Formula; Case; Method; Remark; Result
HF-induced splitting of Sc(OH)2(H2O)-NHSc(OH)2(H2O) (ScN model cluster) at its Sc–N bond with H3O⁺ as co-reactant under aqueous conditions; 3 further explicit waters, etchant at 1 mol/L, its parts already together, a path on which the metal first binds the new group; ωB97M-V/SMD//B3LYP-D4; "this method missed its lab check; no saddle was found, so a constrained structure stands in for it; includes the metal's uptake of water; the metal may hold too few waters; forms with a further bridge, which can be much lower, were left out"; electronic energy of the second transition state relative to the separated reactants (Sc-N breaks) -213.1 kJ/mol
the aqueous cleavage of the Ga-P bond of Ga(OH)2(H2O)-PH2 (a cluster model of GaP) by acid hydrolysis with H3O⁺; 2 further explicit waters, etchant at 1 mol/L, hydrolysis; ωB97M-V/SMD//B3LYP-D4; "this method missed its lab check; the vibrations don't confirm a saddle; includes the metal's uptake of water; the metal may hold too few waters"; electronic energy of the second transition state relative to the separated reactants (Ga-P breaks) -60.0 kJ/mol
SiH3-SiH3/HF2⁻ etch reaction (silicon cluster model, Si-Si bond breaking, aqueous); 3 further explicit waters, etchant at 1 mol/L, associative path; ωB97M-V/SMD//B3LYP-D4; "this method missed its lab check; no saddle was found, so a constrained structure stands in for it"; electronic energy of the second transition state relative to the separated reactants (Si-Si breaks) 46.3 kJ/mol
aqueous oxidation of the Si-H bond of SiH-H on an edge of a ten-atom cage cut from silicon and capped with H, as on a (100) face (a cluster model of silicon) by HO2⁻; 3 further explicit waters, etchant at 1 mol/L, multistep oxidation; ωB97M-V/SMD//B3LYP-D4; "this method missed its lab check; probably too high, as this functional overestimates saddles with a long O-O bond"; electronic energy of the second transition state relative to the separated reactants (H-O forms, Si-H breaks, O-O breaks and H transfer) 24.1 kJ/mol
aqueous reaction of HF with the hydrogen-terminated Si10 cage that cleaves the Si(OH)2-Si bond at an edge site representing the (100) surface; 3 further explicit waters, etchant at 1 mol/L, associative path; ωB97M-V/SMD//B3LYP-D4; "this method missed its lab check; the vibrations don't confirm a saddle"; electronic energy of the second transition state relative to the separated reactants (Si-Si breaks) -5.5 kJ/mol
oxidation by aqueous HO2⁻ of the Ge–Ge bond in germanium modeled as a Ge(GeH3)F2–GeH3 cluster; 3 further explicit waters, etchant at 1 mol/L, multistep oxidation; ωB97M-V/SMD//B3LYP-D4; "this method missed its lab check; probably too high, as this functional overestimates saddles with a long O-O bond"; electronic energy of the second transition state relative to the separated reactants (Ge-O forms, Ge-Ge breaks, O-O breaks and H transfer) -1.7 kJ/mol
F⁻-induced Ge–Si bond scission in the SiGe model cluster GeH(SiH3)F-SiH3 in water; 3 further explicit waters, etchant at 1 mol/L, associative path; ωB97M-V/SMD//B3LYP-D4; "this method missed its lab check; no saddle was found, so a constrained structure stands in for it"; electronic energy of the second transition state relative to the separated reactants (Ge-O forms and Ge-Si breaks) 75.2 kJ/mol
the aqueous cleavage of the Si-Si bond of SiH2(SiH3)-SiH3 (a cluster model of silicon) by HO2⁻ (keeping its O-O bond); 3 further explicit waters, etchant at 1 mol/L, associative path; ωB97M-V/SMD//B3LYP-D4; "this method missed its lab check; no saddle was found, so a constrained structure stands in for it"; electronic energy of the second transition state relative to the separated reactants (Si-Si breaks) 11.6 kJ/mol
the aqueous oxidation of the Ge-Ge bond of GeH2F-GeH3 (a cluster model of germanium) by HO2⁻; 3 further explicit waters, etchant at 1 mol/L, multistep oxidation; ωB97M-V/SMD//B3LYP-D4; "this method missed its lab check; probably too high, as this functional overestimates saddles with a long O-O bond"; electronic energy of the second transition state relative to the separated reactants (Ge-O forms, Ge-Ge breaks and O-O breaks) 21.6 kJ/mol
the aqueous cleavage of the Ge-Ge bond of Ge(GeH3)F2-GeH3 (a cluster model of germanium) by HF2⁻; 3 further explicit waters, etchant at 1 mol/L, associative path; ωB97M-V/SMD//B3LYP-D4; "this method missed its lab check; the vibrations don't confirm a saddle"; electronic energy of the second transition state relative to the separated reactants (Ge-F forms, Ge-Ge breaks and H transfer) 73.5 kJ/mol
Ge-O bond breaking by HF(aq) in a cluster model of germanium (GeH2(GeH3)-OH); 3 further explicit waters, etchant at 1 mol/L, associative path; ωB97M-V/SMD//B3LYP-D4; "this method missed its lab check; no saddle was found, so a constrained structure stands in for it"; electronic energy of the second transition state relative to the separated reactants (Ge-O breaks) -37.7 kJ/mol
Si-Si bond-breaking attack of HF2⁻(aq) on the SiH2(SiH3)-SiH3 cluster model of silicon; 3 further explicit waters, etchant at 1 mol/L, associative path; ωB97M-V/SMD//B3LYP-D4; "this method missed its lab check; no saddle was found, so a constrained structure stands in for it"; electronic energy of the second transition state relative to the separated reactants (Si-Si breaks) 57.5 kJ/mol
H2O2-mediated oxidation of the SiGe model compound Ge(SiH3)2F–H at the Ge–H bond in water; 3 further explicit waters, etchant at 1 mol/L, multistep oxidation; ωB97M-V/SMD//B3LYP-D4; "this method missed its lab check; probably too high, as this functional overestimates saddles with a long O-O bond"; electronic energy of the second transition state relative to the separated reactants (Ge-O forms, H-O forms, Ge-H breaks and O-O breaks) 94.5 kJ/mol
wet-etch step in which HF in water breaks the Si-Sn bond of the SiGeSn cluster model SiH3-SnH3; 3 further explicit waters, etchant at 1 mol/L, associative path; ωB97M-V/SMD//B3LYP-D4; "this method missed its lab check; no saddle was found, so a constrained structure stands in for it"; electronic energy of the second transition state relative to the separated reactants (Si-Sn breaks) 42.2 kJ/mol
Ge–Ge scission by F⁻ in aqueous media (germanium modeled as the Ge(GeH3)2F–GeH3 cluster); 3 further explicit waters, etchant at 1 mol/L, associative path; ωB97M-V/SMD//B3LYP-D4; "this method missed its lab check; the vibrations don't confirm a saddle"; electronic energy of the second transition state relative to the separated reactants (Ge-O forms and Ge-Ge breaks) 52.5 kJ/mol
oxidation of the Si–H bond in the silicon cluster model SiH(SiH3)2–H by HO2⁻ in aqueous solution; 1 further explicit water, etchant at 1 mol/L, multistep oxidation; ωB97M-V/SMD//B3LYP-D4; "this method missed its lab check; probably too high, as this functional overestimates saddles with a long O-O bond; with so few waters the separated reactants lie too high, so the etchant seems too reactive"; electronic energy of the second transition state relative to the separated reactants (H-O forms, Si-H breaks and O-O breaks) 26.9 kJ/mol
SiF3-H + CH3CO3H reaction (Si–H oxidation, aqueous); 3 further explicit waters, etchant at 1 mol/L, multistep oxidation; ωB97M-V/SMD//B3LYP-D4; "this method missed its lab check; probably too high, as this functional overestimates saddles with a long O-O bond"; electronic energy of the second transition state relative to the separated reactants (H-O forms, Si-H breaks, O-O breaks and H transfer) 21.4 kJ/mol
Hf–N bond breaking by HF(aq) aided by H3O⁺(aq) at an oxidized hafnium nitride surface (cluster model: Hf(OH)3-NHHf(OH)3); 3 further explicit waters, etchant at 1 mol/L, its parts already together, a path on which the metal first binds the new group; ωB97M-V/SMD//B3LYP-D4; "this method missed its lab check; no saddle was found, so a constrained structure stands in for it; includes the metal's uptake of water; the metal may hold too few waters; forms with a further bridge, which can be much lower, were left out"; electronic energy of the second transition state relative to the separated reactants (Hf-N breaks) -264.1 kJ/mol
aqueous cleavage of the B-O bond of [B(OH)F2-OSiH3]⁻ (a cluster model of borosilicate glass) by acid hydrolysis with H3O⁺; 3 further explicit waters, etchant at 1 mol/L, dissociative path; ωB97M-V/SMD//B3LYP-D4; "this method missed its lab check; no saddle was found, so a constrained structure stands in for it"; electronic energy of the second transition state relative to the separated reactants (B-O forms) -4.3 kJ/mol
breaking of the Si-C bond by H2O attack on Si(CH3)3-CH3 (a molecular model of low-k organosilicate) in aqueous media; 3 further explicit waters, in pure water, dissociative path; ωB97M-V/SMD//B3LYP-D4; "this method missed its lab check; no saddle was found, so a constrained structure stands in for it"; electronic energy of the second transition state relative to the separated reactants (Si-O forms and H transfer) 194.3 kJ/mol
F⁻-induced Si–Ge bond scission in the SiGe model cluster SiH2(GeH3)-GeH3 in water; 3 further explicit waters, etchant at 1 mol/L, associative path; ωB97M-V/SMD//B3LYP-D4; "this method missed its lab check; no saddle was found, so a constrained structure stands in for it"; "electronic energy of the second transition state relative to the separated reactants (Si-Ge breaks) 12.8 kJ/mol; electronic energy of the third transition state relative to the separated reactants (Si-O forms) 16.0 kJ/mol"
Sn-O scission by HCl(aq) in Sn(CH3)(OH)2-OSn(OH)2CH3 (Sn-oxo resist cluster model); 3 further explicit waters, etchant at 1 mol/L, its parts already together, a path on which the metal first binds the new group; ωB97M-V/SMD//B3LYP-D4; "this method missed its lab check; the vibrations don't confirm a saddle; includes the metal's uptake of water; the metal may hold too few waters; forms with a further bridge, which can be much lower, were left out"; electronic energy of the second transition state relative to the separated reactants (Sn-O breaks) -117.8 kJ/mol
aqueous oxidation of the Si-H bond of Si(OSiH3)3-H (a cluster model of silicon's native oxide) by HO2⁻; 3 further explicit waters, etchant at 1 mol/L, multistep oxidation; ωB97M-V/SMD//B3LYP-D4; "this method missed its lab check; probably too high, as this functional overestimates saddles with a long O-O bond"; electronic energy of the second transition state relative to the separated reactants (H-O forms, Si-H breaks, O-O breaks and H transfer) -2.7 kJ/mol
the aqueous cleavage of the Si-O bond of SiH2(OH)-OSiH3 (a cluster model of hydrogen silsesquioxane) by HF2⁻; 3 further explicit waters, etchant at 1 mol/L, associative path; ωB97M-V/SMD//B3LYP-D4; "this method missed its lab check; no saddle was found, so a constrained structure stands in for it"; electronic energy of the second transition state relative to the separated reactants (Si-O breaks and H transfer) -18.1 kJ/mol